* orthorhombic Au5Cr3 in Cmmm: r2SCAN meta-GGA (remark: not the ground state) heat of formation 0.00 eV atom⁻¹
* hexagonal Sn3Co2Zr3 in P-62m: DFT (PBEsol) electronic DOS in a window of about ±0.4 eV centered on the Fermi energy 0.668 states/eV per atom
* Sn3Cu2, thin film exposing the (0001) face, ca. 8 Å thick: rev-vdW-DF2 electronic DOS in a window of about ±0.2 eV centered on the Fermi energy 0.624 states/eV per atom
* trigonal Ga6In2As5Sb3 in P3m1, Sn-for-Sb substitution (Sn(Sb)) (next to 1 Ga and 3 In), substituted fraction x = 1/9: r2SCAN meta-GGA length of lattice vector a 4.171 angstrom, unit cell dimension c 28.04 angstrom, average nearest-neighbor distance at the 4-coordinate dopant site 2.687 angstrom, volumetric strain based on volume per atom -0.281 %
* orthorhombic ordered In0.5Sc0.5N in Pmc2_1, neutral vacant Sc site (Va(Sc)), calculated in a cell of 32 atoms: r2SCAN meta-GGA average displacement of first-nearest-neighbor atoms away from the defect site 0.350 angstrom, maximum host-atom displacement 0.632 angstrom
* hexagonal Mo2NbTiN4 in P-6m2: DFT (PBEsol) (remark: without LO-TO splitting) maximum zone-center phonon frequency (no LO-TO splitting) 630 cm⁻¹
* tetragonal In2GeS(110) surface in I-42d, film thickness 8.5 Å: SCAN E_vac − E_CBM 3.93 eV
* triclinic BiLa6As3Te2 in P-1, K-for-La substitution (K(La)) (next to 3 As, 2 Bi and 1 Te), substituted fraction x = 1/18: HISS electronic DOS in a window of about ±0.4 eV centered on the Fermi energy 0.235 states/eV per atom
* trigonal Ga2In2Se3Te in P3m1, neutral Ga on the In site (Ga(In)) (site 1 of 4), 48-atom host supercell, chemical potentials taken from the elemental phases: rVV10 formation energy -0.15 eV
* monoclinic Al5Ga2N7(100) surface in C2/m, film thickness 9.1 Å: HSE06 hybrid DFT (remark: doubtful: the cells may differ in a second way, such as a distortion that only some of them made, so their differences needn't come from the stated change) ionization potential (IP) 5.51 eV
* monoclinic SnTi2S4Te2 in Cm: r2SCAN+D3(BJ) average volume per atom 24.5 Å³ per atom
* tetragonal AuIr2Si2 in I4/mmm, Sb-for-Si substitution (Sb(Si)), substituted fraction x = 1/18: optB86b-vdW electronic DOS in a window of about ±0.4 eV centered on the Fermi energy 0.206 states/eV per atom
* monoclinic Au3Pd2Ca2(001) surface in C2/m, film thickness 6.4 Å: DFT (PBEsol) WF 4.52 eV
* monoclinic potassium ditungstate (K2W2O7) in P2_1/c, (010) slab, film thickness 13.7 Å: r2SCAN meta-GGA ionization potential (IP) 5.81 eV
* cubic ordered Pd3Al0.5In0.5 in Fm-3m: optB86b-vdW average volume per atom 15.3 Å³ per atom
* orthorhombic ZrCuKSe3 in Cmcm, As-for-Se substitution (As(Se)) (3-fold site), substituted fraction x = 1/18: PET-OMAD-S (machine-learned potential) substitution energy 1.60 eV